Simulation summary

Crystal; Space group; Case; Method; Remark; Result
N6 Ta5; P6₃/mcm, hexagonal; one H atom captured by the Ta monovacancy, lowest in energy of the symmetry-distinct Ta sites, H–N coordination number 1; PBEsol on rescaled r2SCAN geometries; "not checked against measurements; the real crystal is probably full of vacancies, unlike this ideal one; a site further from the vacancy may bind it more"; "binding energy Eb between the vacancy and the H interstitial (zero-point vibrations omitted, positive if binding is favourable) 0.51 eV; energy released when the vacancy captures an interstitial H atom (positive if exothermic, with r²SCAN zero-point correction) 0.55 eV"
perovskite cell of 8 CaTiO₃ units with co-substitution of 6 Ca by Ba and 6 Ti by Zr; -; single stress-free SQS cell, P1, axes apc ≤ bpc ≤ cpc; LDA; "not checked against measurements; the perovskite cell's tilts and polarity may come from its cation order"; largest deviation of α, β or γ from 90° 0.1 deg
the transition state of the gas-phase protolysis SiH3N(CH3)2 + CH3CH(CH3)OH → SiH3OCH(CH3)2 + HN(CH3)2; -; singlet path; ωB97X-D3(BJ); -; "forming H–N bond length 1.25 Å; Mayer bond order of the developing hydrogen–nitrogen bond 0.49"
GaAs; F-43m; Au on Ga's site at the Ga core of the perfect 60° dislocation, Burgers vector 1/2⟨110⟩, line along ⟨110⟩, glide plane (111), core structure: glide set, with a 5/7 ring and a single period, one defect per 16.0 Å of line; r²SCAN; -; "Au nearest-neighbour distance at the dislocation core (q = -2) 2.41 Å; net atomic charge of Au at the dislocation core from Löwdin population analysis, charge state -2 0.56 e; lowest-energy site to core center distance (q = -2) 0.6 Å; ΔV/V (Voronoi) of its most favorable site in the clean core (q = -2) 16.6 %"
uncovered (111) face of iridium; -; band of the umbrella of CH3 bonded to Si (3 modes per cell) at the reacting site before the step Cl* + SiMe3* → SiMe3Cl (earlier: SiMe3Cl dissociates at its bond to Cl), cell area 1.0 nm²; PBEsol; such values missed their lab check in r2SCAN+rVV10; intensity-weighted band center in the harmonic approximation 1196 1/cm
reaction AlH2(acac)* → AlH(acac)* + H* on Al-terminated Ni2Al3(10-11); -; acac: acetylacetonate; RPBE//rev-vdW-DF2; a bond is so stretched that an adsorbate may be little more than its pieces; activation energy from the adsorbed reactant 0.44 eV
diffusion of the interstitial F along the Σ11 (113)[1-10] symmetric tilt grain boundary in fluorite CoSi2; -; -; r²SCAN; "not checked against measurements; some host atoms leave their sites in the lowest form; not relaxed in its magnetic state"; defect segregation energy with respect to bulk CoSi₂ (negative = bound) -1.76 eV
amorphous mixed oxide of indium, gallium and zinc in the atomic proportions 2:3:1; -; "O atom (of a hydroxyl; neighbours Zn at 1.97 Å (which has 4 O), In at 2.14 Å (5 O), In at 2.55 Å (6 O); H at 0.974 Å; 0.97 Å from the defect) at interstitial H (charge +1; as a hydroxyl; nearest metals Zn at 2.3 Å, Ga at 2.6 Å, In at 2.6 Å, In at 2.7 Å and Ga at 2.9 Å)"; LAK ΔSCF on r2SCAN geometries; "a learned potential made the glass; without the cell's charged background, about 0.2 eV higher per unit of positive charge"; ΔBE(O 1s) relative to the O mean in the defect-free film 1.63 eV
the reaction AlCl3* → AlCl2* + Cl* on Al/Ni-terminated NiAl(110) precovered with 1.2 iPr-amd per nm²; -; 1.64 nm² cell, iPr-amd: N,N'-diisopropylacetamidinate; rev-vdW-DF2; the barrier may be too high, as the path starts above the reactants' lowest state; "d(Al–Cl) at the transition state for the bond being cleaved 2.70 Å; magnitude of the imaginary vibrational wavenumber at the saddle point, slab kept rigid 64 1/cm; q_Bader(ads) at the TS -0.41 e; ΔZPE‡ (forward) -0.01 eV"
o-HfO₂ (Pca2_1) anion-codoped with N (1.56% of the anion sites) and H (1.56% of the anion sites); -; no applied stress, Hf₃₂O₆₂NH model cell, single-domain crystal, axis convention: 1 the longest axis, 3 parallel to P on the fluorite-referenced branch; r2SCAN+rVV10; not checked against measurements; "C11 414 GPa; C22 416 GPa; C33 411 GPa; C23 136 GPa; C13 122 GPa; C12 158 GPa"
capacitor at V = 0 (film: wurtzite Al₀.₆₇Sc₀.₃₃N (0001), both electrodes: TiN (111) with Ti termination); -; 8 cation planes thick, ordered alloy with zigzag chains of the rarer cation, rock-salt TiN strained to fit the film, abrupt single-domain model, with Pt in place of the metal of the electrode's first plane at its top interface; TASK on r2SCAN+rVV10 geometries; "not checked against measurements; the electrode is strained by up to 5.6%; an electrode reconstructed; such voltages were far off in lab checks, mostly with the wrong sign"; built-in potential at zero displacement field (top minus bottom electron barrier) 0.88 V
amorphous mixed oxide of indium, gallium and zinc in the atomic proportions 3:1:1; -; "Zn atom (neighbours O at 1.91, 1.93 and 1.94 Å; nearest metal Zn at 3.14 Å; 2.66 Å from the defect) at an O vacancy (charge +2; the missing O was bonded to 3 In and 1 Zn; nearest metals In at 2.2 Å, In at 2.4 Å, Zn at 2.7 Å, In at 2.7 Å and Zn at 2.9 Å)"; LAK ΔSCF on r2SCAN geometries; "not checked against measurements; a learned potential made the glass; without the cell's charged background, about 0.2 eV higher per unit of positive charge"; ΔBE(Zn 2p) relative to the Zn mean in the defect-free film 0.71 eV
first intermediate in the wet H₂O₂ etch of ZrO₂, cleaving the Zr-O bond of the cluster model Zr(OH)₂F-OZr(OH)₃ in aqueous solution with the O-O bond of H₂O₂ retained; -; "3 further explicit waters, etchant at 1 mol/L, a path on which the metal first binds the new group; at this point: with the bond whole and a new group other than water on the metal"; ωB97M-V/SMD//B3LYP-D4; -; WBI of the Zr–O bond to the leaving group 0.97
Sn in fcc Rh: grain-boundary diffusion, Σ9 (221)[11̄0] symmetric tilt; -; -; r²SCAN; this method missed its lab check; "energy of Sn in the substitutional position above its ground-state configuration there 0.00 eV; ΔE(Sn_Rh–V_Rh) vs. the lowest-energy Sn configuration there 0.50 eV; energy of interstitial or interstitialcy Sn above the most favourable Sn configuration there 1.87 eV"
rutile TiO₂; P4₂/mnm, tetragonal; Ag replacing Ti, charge -3, atom: Ti with 6 O at 1.85 to 2.02 Å, 2.9 Å from the defect; r2SCAN ΔSCF; such values missed their lab check, which had only other elements; initial-state contribution to the Ti 2p core-level shift relative to the perfect crystal -0.40 eV
the reaction OOH* → O2* + H* on Pt(111); -; -; RPBE//rev-vdW-DF2; -; activation energy from the adsorbed reactant 0.59 eV
2H-MoTe₂ (P63/mmc) substitutionally doped with arsenic to 4.1×10²⁰ cm⁻³ (1.56% of the tellurium sites); -; layered bulk, neutral dopants in a periodic supercell, undoped r2SCAN+rVV10 lattice parameters, without SOC; LAK on r2SCAN+rVV10 geometries; "not checked against measurements; the sampled k-points may miss some valleys"; depth of the Fermi level below the VBM (pristine host, same hole density, compensating jellium) 0.106 eV
Ag monomer at a close-packed step on Ni(100); -; -; RPBE; -; energy change on moving from the terrace to the foot of the step -0.246 eV
alpha-Al2O3; R-3c; Hf on Al's site next to interstitial O, charge +2, C1 symmetry, atom: the defect's O, with 1 O, 1 Al and 1 Hf as neighbours; r²SCAN; -; "single-atom spring constant k_max along the stiffest direction with all other atoms clamped 35.5 eV/Å²; second-largest eigenvalue of the single-atom Hessian (all other atoms frozen) 21.2 eV/Å²; minimum principal value of the onsite force-constant tensor Φii (all other atoms clamped) 10.3 eV/Å²"
a-GeSe₂; -; one NH3 molecule, at one cell's bottleneck, in a ring of 10 Ge and 10 Se atoms, centred 2.37 Å from the nearest atom of the undisturbed glass, closest contact N to Se 2.65 Å; r2SCAN+rVV10; "not checked against measurements; a learned potential made the glass; the top is approximate, as no saddle converged"; "activation energy for permeation, from the gas phase to the top of the easiest path through the glass 0.01 eV; Ea for diffusion (highest transition state on the easiest route through the glass vs. the most stable site) 0.56 eV; zero-point vibrational energy correction to the permeation barrier height 0.07 eV"
monoclinic HfO₂; P2₁/c, monoclinic; complex of Ti replacing Hf and the N interstitial, total magnetic moment 0 μB for q = +1 and 1 μB for q = 0, metastable configuration at q = +1; HISS; "one charge is never the lowest (negative U); this method missed its lab check"; "(0/+1) defect level above the top of the valence band 2.14 eV; (0/+1) defect level below the bottom of the conduction band 4.44 eV"
amorphous GeS2; -; one HF molecule; transition-state theory on r2SCAN on r2SCAN+rVV10 geometries; "not checked against measurements; a learned potential made the glass; may hold only below about 10^4 Pa; uncertain by an order of magnitude or more; a real film may be far more permeable"; log10 permeability in mol/(m s Pa) at 25 °C (dilute-gas limit, median of 5 cells) -15.9
hydroxylated monoclinic ZrO2(001), with 7.5 bridging OH per nm², after adsorbing 1.9 HF per nm²; -; reaction HF(g) → HF(surface, split or whole), 1.07 nm² cell; RPA@PBEsol//r2SCAN+rVV10; not checked against measurements; coverage-averaged reaction energy, 0 → this coverage -1.39 eV
clean (101̄0)-oriented AlN surface; -; "C atom (in C9H17N2Zr; bonded to H, 2 C and Zr; one of 5 alike) of reacted ZrCp(NMe2)3 (split into C9H17N2Zr (on Al and N) and C2H6N (on Al)), 0.59 nm⁻² coverage"; HSE06 ΔSCF on r2SCAN+rVV10 geometries; "not checked against measurements; other products may be lower"; core-level C 1s binding-energy shift relative to C bonded to H, 2 C and Zr in gaseous ZrCp(NMe2)3 0.31 eV